Simulation summary

* aqueous [Ru(C2H3N3)(OH)(H2O)4]²⁺ ion, octahedral, doublet, ligand bound by 1 ring N, protonated at ring N; ligand, in any protonation state: 1,2,3-triazole: B3LYP-D4/C-PCM with 12 explicit outer waters mean coordination bond length ⟨Ru–N(ring)⟩ 2.034 Å, mean Ru–OH bond distance 1.965 Å, mean Ru–O(aqua) distance 2.090 Å, nHB donated to outer-shell waters 9, no. of H-bonds accepted from outer H₂O 4
* [Ru(C3H4N2)(OH)(H2O)4]+ in aqueous media, octahedral, singlet, ligand bound by 1 ring N, protonated at ring N; ligand, in any protonation state: pyrazole: B3LYP-D4/C-PCM with 12 explicit outer waters mean coordination bond length ⟨Ru–N(ring)⟩ 2.019 Å, mean Ru–OH bond distance 2.116 Å, mean Ru–O(aqua) distance 2.173 Å, nHB donated to outer-shell waters 10, no. of H-bonds accepted from outer H₂O 6
* aqueous [Ru(CH3N5)(OH)(H2O)4]²⁺ ion, octahedral, doublet, ligand bound by 1 ring N, protonated at ring N; ligand, in any protonation state: 5-aminotetrazolate: B3LYP-D4/C-PCM with 12 explicit outer waters mean coordination bond length ⟨Ru–N(ring)⟩ 2.047 Å, mean Ru–OH bond distance 1.963 Å, mean Ru–O(aqua) distance 2.096 Å, nHB donated to outer-shell waters 10, no. of H-bonds accepted from outer H₂O 3
* aqueous [Ru(C3H4N2)(H2O)5]²⁺ ion, octahedral, singlet, ligand bound by 1 ring N, protonated at ring N; ligand, in any protonation state: pyrazole: B3LYP-D4/C-PCM with 12 explicit outer waters mean coordination bond length ⟨Ru–N(ring)⟩ 2.028 Å, mean Ru–O(aqua) distance 2.162 Å, nHB donated to outer-shell waters 11, no. of H-bonds accepted from outer H₂O 5